β-Ga2O3, V_O–Mg_Ga center, ground-state structure at each charge state q by HSE06 (remark: not checked against measurements) → relaxation volume (charge -1, Fermi level at the valence band top) -0.2 Å³, relaxation volume (charge -1, Fermi level at the conduction band bottom) -7.6 Å³, slope of the formation energy with tensile biaxial strain in the (001) plane (charge -1, Fermi level at the valence band top) 50 meV/%, slope of the formation energy with tensile strain under uniaxial stress along [100] (charge -1, Fermi level at the valence band top) -45 meV/%
zinc-blende SiGe (F-43m), interstitial Ar, an ordered alloy, in the lowest form on its migration path by PBEsol (remark: not checked against measurements) → relaxation volume (charge 0) 25.6 Å³
hcp Ru, point defect V_Ru, at the global minimum of its migration energy profile by r²SCAN (remark: the same calculation in PBEsol missed its lab check) → relaxation volume -4.1 Å³
diamond cubic Si (Fd-3m), In on Si's site next to N on Si's site, in its lowest form at each charge by DD-r2SCAN → relaxation volume (charge 0) -13.7 Å³, slope of the formation energy with tensile biaxial strain in the (001) plane (charge 0) 107 meV/%, slope of the formation energy with tensile strain under uniaxial stress along [110] (charge 0, minimum over orientations) 39 meV/%, slope of the formation energy with tensile strain under uniaxial stress along [110] (charge 0, maximum over orientations) 61 meV/%
α-Al2O3, point defect P_Al, ground-state structure at each charge state q by r²SCAN (remark: not checked against measurements) → relaxation volume (charge 0) 7.5 Å³, slope of the formation energy with tensile biaxial strain in the (001) plane (charge 0) -79 meV/%, slope of the formation energy with tensile strain under uniaxial stress along [100] (charge 0) -28 meV/%
MnP-type NiSi, point defect Sn_Si by r²SCAN (remark: not checked against measurements) → relaxation volume 9.8 Å³, slope of the formation energy with tensile biaxial strain in the (001) plane -134 meV/%, slope of the formation energy with tensile strain under uniaxial stress along [100] -43 meV/%
4H-SiC (P63mc), B on C's site next to B on C's site, in its lowest form at each charge by HSE06 (remark: not checked against measurements) → relaxation volume (charge 0) 8.5 Å³, slope of the formation energy with tensile biaxial strain in the (001) plane (charge 0) -110 meV/%, slope of the formation energy with tensile strain under uniaxial stress along [100] (charge 0, minimum over orientations) -131 meV/%, slope of the formation energy with tensile strain under uniaxial stress along [100] (charge 0, maximum over orientations) 132 meV/%
MgO (Fm-3m), point defect Os_Mg, ground-state structure at each charge state q by HSE06 (remark: not checked against measurements) → relaxation volume (charge +1, Fermi level at the valence band top) 2.3 Å³, relaxation volume (charge +1, Fermi level at the conduction band bottom) 12.6 Å³
L12 Al3Sc, point defect Mg_Al by PBEsol (remark: not checked against measurements) → relaxation volume 5.7 Å³, slope of the formation energy with tensile biaxial strain in the (001) plane (minimum over orientations) -54 meV/%, slope of the formation energy with tensile biaxial strain in the (001) plane (maximum over orientations) -50 meV/%, slope of the formation energy with tensile strain under uniaxial stress along [100] (minimum over orientations) -22 meV/%, slope of the formation energy with tensile strain under uniaxial stress along [100] (maximum over orientations) -19 meV/%
Ti2N (P42/mnm), H trapped at a vacancy of Ti, H next to 3 Ti and 1 N by r²SCAN (remark: rough, from a coarse k-mesh) → relaxation volume -2.7 Å³
InGaZnO4 (P2/m), V_Ga–W_In center, cation-ordered structure, lowest-energy configuration for each charge state by DD-r2SCAN (remark: not checked against measurements) → relaxation volume (charge +1, Fermi level at the valence band top) 2.5 Å³, relaxation volume (charge +1, Fermi level at the conduction band bottom) 6.2 Å³
Ta (Im-3m), V_Ta–Mn_Ta center, at the global minimum of its migration energy profile by RPBE (remark: the same calculation in PBEsol missed its lab check) → relaxation volume -16.2 Å³
Mo3Al (Pm-3n), Mo vacancy by r²SCAN → relaxation volume (128-site supercell) -4.1 Å³
alpha-quartz GeO2 (P3121), point defect V_O, ground-state structure at each charge state q by r²SCAN (remark: not checked against measurements) → relaxation volume (charge +2, Fermi level at the valence band top) -13.2 Å³, relaxation volume (charge +2, Fermi level at the conduction band bottom) 0.1 Å³, slope of the formation energy with tensile biaxial strain in the (001) plane (charge +2, Fermi level at the valence band top) 95 meV/%, slope of the formation energy with tensile strain under uniaxial stress along [100] (charge +2, Fermi level at the valence band top, minimum over orientations) -46 meV/%, slope of the formation energy with tensile strain under uniaxial stress along [100] (charge +2, Fermi level at the valence band top, maximum over orientations) 92 meV/%
wurtzite GaN (P63mc), Y on Ga's site, in its lowest form at each charge by r²SCAN (remark: not checked against measurements) → relaxation volume (charge 0) 11.4 Å³, slope of the formation energy with tensile biaxial strain in the (001) plane (charge 0) -253 meV/%, slope of the formation energy with tensile strain under uniaxial stress along [100] (charge 0) -85 meV/%
CaF2-type CoSi2, point defect P_Si by r²SCAN (remark: not checked against measurements) → relaxation volume -1.1 Å³, slope of the formation energy with tensile biaxial strain in the (001) plane 11 meV/%, slope of the formation energy with tensile strain under uniaxial stress along [100] 3 meV/%
ZrSiO4 (I41/amd), vacancy of O next to interstitial H, in its lowest form at each charge by HSE06 (remark: not checked against measurements) → relaxation volume (charge -1, Fermi level at the valence band top) -1.0 Å³, relaxation volume (charge -1, Fermi level at the conduction band bottom) -5.4 Å³, slope of the formation energy with tensile biaxial strain in the (001) plane (charge -1, Fermi level at the valence band top) 66 meV/%, slope of the formation energy with tensile strain under uniaxial stress along [100] (charge -1, Fermi level at the valence band top, minimum over orientations) -22 meV/%, slope of the formation energy with tensile strain under uniaxial stress along [100] (charge -1, Fermi level at the valence band top, maximum over orientations) 84 meV/%
Al (Fm-3m), point defect Ar_Al by r²SCAN → relaxation volume (216-site supercell) 20.2 Å³, distance from the defect atom to the nearest Al atom 2.96 Å
zinc-blende GaAs (F-43m), As on Ga's site next to a vacancy of Ga, in its lowest form at each charge by r²SCAN → relaxation volume (charge 0) -12.7 Å³, slope of the formation energy with tensile biaxial strain in the (001) plane (charge 0, minimum over orientations) 53 meV/%, slope of the formation energy with tensile biaxial strain in the (001) plane (charge 0, maximum over orientations) 81 meV/%, slope of the formation energy with tensile strain under uniaxial stress along [110] (charge 0, minimum over orientations) 4 meV/%, slope of the formation energy with tensile strain under uniaxial stress along [110] (charge 0, maximum over orientations) 66 meV/%
zinc-blende GaP (F-43m), vacancy of Ga next to interstitial H, in its lowest form at each charge by DD-r2SCAN (remark: not checked against measurements) → relaxation volume (charge -2, Fermi level at the valence band top) -6.4 Å³, relaxation volume (charge -2, Fermi level at the conduction band bottom) -0.6 Å³, slope of the formation energy with tensile biaxial strain in the (001) plane (charge -2, Fermi level at the valence band top) 41 meV/%, slope of the formation energy with tensile strain under uniaxial stress along [110] (charge -2, Fermi level at the valence band top, minimum over orientations) 11 meV/%, slope of the formation energy with tensile strain under uniaxial stress along [110] (charge -2, Fermi level at the valence band top, maximum over orientations) 29 meV/%
zinc-blende AlAs, point defect P_i, at the global minimum of its migration energy profile by r²SCAN (remark: not checked against measurements) → relaxation volume (charge -1, Fermi level at the valence band top) 19.8 Å³, relaxation volume (charge -1, Fermi level at the conduction band bottom) 23.0 Å³
Al8Mo3 (C2/m), Al on Mo's site, site of multiplicity 2 and symmetry 2/m, cell with β = 101° by r²SCAN → relaxation volume (99-site supercell) 5.6 Å³
HfO2 (Pca21), Al on Hf's site next to interstitial H, in its lowest form at each charge by r²SCAN (remark: not checked against measurements) → relaxation volume (charge 0) -0.8 Å³, slope of the formation energy with tensile biaxial strain in the (001) plane (charge 0) 33 meV/%, slope of the formation energy with tensile strain under uniaxial stress along [100] (charge 0) -56 meV/%
cubic In2O3, point defect H_i, ground-state structure at each charge state q by r²SCAN (remark: not checked against measurements) → relaxation volume (charge +1, Fermi level at the valence band top) 3.8 Å³, relaxation volume (charge +1, Fermi level at the conduction band bottom) 9.2 Å³, slope of the formation energy with tensile biaxial strain in the (001) plane (charge +1, Fermi level at the valence band top, minimum over orientations) -54 meV/%, slope of the formation energy with tensile biaxial strain in the (001) plane (charge +1, Fermi level at the valence band top, maximum over orientations) -13 meV/%, slope of the formation energy with tensile strain under uniaxial stress along [110] (charge +1, Fermi level at the valence band top, minimum over orientations) -20 meV/%, slope of the formation energy with tensile strain under uniaxial stress along [110] (charge +1, Fermi level at the valence band top, maximum over orientations) 1 meV/%
IrAl (Pm-3m), sulfur hopping between interstitial positions, at the highest-energy saddle point for 3D diffusion, S coordinated by 4 Al and 2 Ir by r²SCAN (remark: the real crystal is probably full of vacancies, unlike this ideal one; rough, from a coarse k-mesh) → relaxation volume 26.2 Å³
beta-Si3N4 (P63/m), Se on N's site, in its lowest form at each charge by HSE06 (remark: a doubtful state; not checked against measurements) → relaxation volume (charge -1, Fermi level at the valence band top) 12.9 Å³, relaxation volume (charge -1, Fermi level at the conduction band bottom) 10.6 Å³, slope of the formation energy with tensile biaxial strain in the (001) plane (charge -1, Fermi level at the valence band top) -465 meV/%, slope of the formation energy with tensile strain under uniaxial stress along [100] (charge -1, Fermi level at the valence band top, minimum over orientations) -200 meV/%, slope of the formation energy with tensile strain under uniaxial stress along [100] (charge -1, Fermi level at the valence band top, maximum over orientations) -79 meV/%
Pt2Si (I4/mmm), point defect Cl_i by r²SCAN (remark: a host atom left its site as it relaxed; may depend on the cell's size) → relaxation volume (216-site supercell) 25.1 Å³, distance from the defect atom to the nearest Si atom 2.14 Å, Bader charge of the Cl defect atom -0.62 e
WSi2 (I4/mmm), point defect Cl_i by r²SCAN → relaxation volume (225-site supercell) 25.7 Å³, distance from the defect atom to the nearest Si atom 2.19 Å, Bader charge of the Cl defect atom -1.23 e
monoclinic ZrO2, point defect H_i, ground-state structure at each charge state q by r²SCAN (remark: not checked against measurements) → relaxation volume (charge -1, Fermi level at the valence band top) 4.7 Å³, relaxation volume (charge -1, Fermi level at the conduction band bottom) 4.5 Å³, slope of the formation energy with tensile biaxial strain in the (001) plane (charge -1, Fermi level at the valence band top) -82 meV/%, slope of the formation energy with tensile strain under uniaxial stress along [100] (charge -1, Fermi level at the valence band top) -87 meV/%
W (Im-3m), point defect Ca_W by r²SCAN → relaxation volume (216-site supercell) 5.2 Å³, distance from the defect atom to the nearest W atom 2.82 Å, Bader charge of the Ca defect atom 1.07 e
Al3Ti (I4/mmm), Cu on Ti's site, D022 structure by r²SCAN → relaxation volume (256-site supercell) -3.0 Å³, distance from the defect atom to the nearest Al atom 2.66 Å, Bader charge of the Cu defect atom -0.72 e
RhAl (Pm-3m), bound N–vacancy pair, with the vacancy on the Rh site,, N coordinated by 4 Al and 1 Rh by r²SCAN (remark: rough, from a coarse k-mesh) → relaxation volume -0.5 Å³